We ran DFT (r2SCAN) on Hg8SeTe7 (Pmm2) (+2.4% biaxial strain in the (001) plane, other dimensions held) and found that its mean nearest-neighbour (NN) spacing is 2.851 angstrom, its shortest bond length from Te to its first coordination sphere is 2.870 angstrom and its longest center-to-vertex distance in the Te coordination polyhedron is 2.909 angstrom.

We ran DFT (r2SCAN) on InSc2Al4N7 (R3m) (lattice fixed to that of InGa2Al4N7) and found that its mean nearest-neighbour (NN) spacing is 1.895 angstrom and its average nearest-neighbor distance at the 4-coordinate Sc site is 2.016 angstrom.

When Pb2ScBiO6 (Fm-3m) (lattice fixed to that of Ba2ScBiO6) is calculated with hybrid DFT (HSE06), the mean nearest-neighbour (NN) spacing is 2.257 angstrom and the average nearest-neighbor distance at the 12-coordinate Pb site is 2.957 angstrom.

When Hf2SnS4Se2 (P3m1) (+1.5% biaxial strain in the (0001) plane, other dimensions held) is calculated with r²SCAN+D3(BJ), the mean nearest-neighbour (NN) spacing is 2.592 angstrom, the shortest bond length from Se to its first coordination sphere is 2.675 angstrom and the longest center-to-vertex distance in the Se coordination polyhedron is 2.683 angstrom.

We ran DFT (r2SCAN) on ZnGaNO (Pca21) (+3% axial strain along [100] at fixed cross-section) and found that its mean nearest-neighbour (NN) spacing is 1.954 angstrom, its shortest bond length from Ga to its first coordination sphere is 1.935 angstrom and its longest center-to-vertex distance in the Ga coordination polyhedron is 1.951 angstrom.

When Hf2PtGe (P21/m) (+1.5% (001) biaxial strain, out-of-plane dimension fixed) is calculated with DFT (r2SCAN), the mean nearest-neighbour (NN) spacing is 2.702 angstrom, the shortest bond length from Ge to its first coordination sphere is 2.645 angstrom and the longest center-to-vertex distance in the Ge coordination polyhedron is 3.079 angstrom.

We ran hybrid DFT (HSE06) on chalcopyrite zinc germanium phosphide (+3% axial strain along [110] at fixed cross-section) and found that its mean nearest-neighbour (NN) spacing is 2.353 angstrom, its shortest bond length from Zn to its first coordination sphere is 2.393 angstrom and its longest center-to-vertex distance in the Zn coordination polyhedron is 2.424 angstrom.

We ran hybrid DFT (HSE06) on SrPbO2 (P-3m1) (lattice fixed to that of BaSrO2) and found that its mean nearest-neighbour (NN) spacing is 2.637 angstrom and its average nearest-neighbor distance at the 6-coordinate Pb site is 2.674 angstrom.